Calculated properties

| Crystal | Symmetry | System | Theory | Result | observed |
|---|---|---|---|---|---|
| hcp Sc | P63/mmc | - | GGA-PBEsol | compression modulus 57 GPa | bulk modulus 56.6 GPa (α, close-packed hexagonal, 300 K) |
| monoclinic CoPtPd2Si4 | Pm | ε = +3% along [010], all other strain components zero | GGA-PBE | density of electronic states g(E) within roughly 0.2 eV on either side of the Fermi level 0.267 states/eV per atom | - |
| monoclinic TlAu7O4 | C2/m | - | GGA-PBE | directionally averaged hole effective mass (harmonic mean) 0.428 m_e | - |
| trigonal ordered Nb0.5Ta0.5S0.5Te1.5 | P3m1 | - | r²SCAN+rVV10 | density 7.484 g/cm3; average nearest-neighbour interatomic distance 2.693 Å; unit cell dimension a 3.590 Å; cell length c 13.69 Å; mean bond length between the Ta site and its 6 nearest neighbours 2.654 Å | - |